Computed values

compound	symmetry	method	result
Na2PbCl4	Cmmm, no. 65	LDA	harmonic mean of the directional hole effective masses 1.649 m₀
TaNb2W3	P4/mmm, no. 123	optB88-vdW	near-Fermi-level density of states (DOS, window half-width ≈ 0.4 eV) 0.731 states/eV per atom
Mg3GeN3	R-3, no. 148	PBEsol	static dielectric constant κ 13.2
LiTaN2	I-42d, no. 122	PBEsol	volume per atom 13.0 Å³/atom